B4AsP3 (310) surface (space group P-43m, cubic) by r2SCAN+rVV10 => surface energy 2.18 J/m2
thorium pyrophosphate (101) surface (space group P-1, triclinic) by DFT-r2SCAN => surface energy 0.70 J/m2